Calculated properties

Task: estimate the G0W0@ωB97X-D3(BJ)//ωB97X-D3(BJ) result for gaseous TaO(OH)3 (name: trihydroxooxotantalum) (remark: not checked against measurements).
Answer: ionization energy of occupied level 1, counted from the highest, degenerate levels grouped 11.9 eV, ionization energy of occupied level 2, counted from the highest, degenerate levels grouped 12.0 eV, ionization energy of occupied level 3, counted from the highest, degenerate levels grouped 12.4 eV, ionization energy of occupied level 4, counted from the highest, degenerate levels grouped 13.7 eV, ionization energy of occupied level 5, counted from the highest, degenerate levels grouped 17.5 eV and ionization energy of occupied level 6, counted from the highest, degenerate levels grouped 26.6 eV

Task: estimate the G0W0@ωB97X-D3(BJ)//ωB97X-D3(BJ) result for gaseous GeFI2 (name: fluorodiiodogermyl radical) (remark: not checked against measurements).
Answer: ionization energy of occupied level 1, counted from the highest, degenerate levels grouped 9.1 eV, ionization energy of occupied level 2, counted from the highest, degenerate levels grouped 10.1 eV, ionization energy of occupied level 3, counted from the highest, degenerate levels grouped 10.4 eV, ionization energy of occupied level 4, counted from the highest, degenerate levels grouped 10.7 eV, ionization energy of occupied level 5, counted from the highest, degenerate levels grouped 10.8 eV and ionization energy of occupied level 6, counted from the highest, degenerate levels grouped 11.2 eV

Q: What does G0W0@ωB97X-D3(BJ)//ωB97X-D3(BJ) give for gaseous In(NMe2)3 (name: tris(dimethylamido)indium)?
A: The ionization energy of occupied level 1, counted from the highest, degenerate levels grouped is 7.7 eV.

Q: What does G0W0@ωB97X-D3(BJ)//ωB97X-D3(BJ) give for gaseous SnMe2(vinyl) (name: dimethyl(vinyl)tin) (remark: not checked against measurements)?
A: The ionization energy of occupied level 1, counted from the highest, degenerate levels grouped is 7.4 eV, the ionization energy of occupied level 2, counted from the highest, degenerate levels grouped is 9.9 eV, the ionization energy of occupied level 3, counted from the highest, degenerate levels grouped is 10.2 eV, the ionization energy of occupied level 4, counted from the highest, degenerate levels grouped is 10.5 eV, the ionization energy of occupied level 5, counted from the highest, degenerate levels grouped is 13.5 eV and the ionization energy of occupied level 6, counted from the highest, degenerate levels grouped is 13.9 eV.

Q: What does G0W0@ωB97X-D3(BJ)//ωB97X-D3(BJ) give for gaseous HfHF2 (name: difluorohydridohafnium) (remark: not checked against measurements)?
A: The ionization energy of occupied level 1, counted from the highest, degenerate levels grouped is 8.0 eV, the ionization energy of occupied level 2, counted from the highest, degenerate levels grouped is 11.4 eV, the ionization energy of occupied level 3, counted from the highest, degenerate levels grouped is 15.0 eV, the ionization energy of occupied level 4, counted from the highest, degenerate levels grouped is 15.3 eV, the ionization energy of occupied level 5, counted from the highest, degenerate levels grouped is 15.7 eV and the ionization energy of occupied level 6, counted from the highest, degenerate levels grouped is 16.3 eV.

Task: estimate the G0W0@ωB97X-D3(BJ)//ωB97X-D3(BJ) result for gaseous HfCpF (name: (cyclopentadienyl)fluorohafnium) (remark: not checked against measurements; spin-contaminated).
Answer: ionization energy of occupied level 1, counted from the highest, degenerate levels grouped 6.5 eV, ionization energy of occupied level 2, counted from the highest, degenerate levels grouped 9.6 eV, ionization energy of occupied level 3, counted from the highest, degenerate levels grouped 13.7 eV, ionization energy of occupied level 4, counted from the highest, degenerate levels grouped 13.7 eV, ionization energy of occupied level 5, counted from the highest, degenerate levels grouped 13.9 eV and ionization energy of occupied level 6, counted from the highest, degenerate levels grouped 14.3 eV

Q: What does G0W0@ωB97X-D3(BJ)//ωB97X-D3(BJ) give for gaseous GaH2(SiMe3) (name: dihydrido(trimethylsilyl)gallium)?
A: The ionization energy of occupied level 1, counted from the highest, degenerate levels grouped is 9.0 eV.

Q: What does G0W0@ωB97X-D3(BJ)//ωB97X-D3(BJ) give for gaseous PbI4 (name: lead tetraiodide)?
A: The ionization energy of occupied level 1, counted from the highest, degenerate levels grouped is 10.0 eV.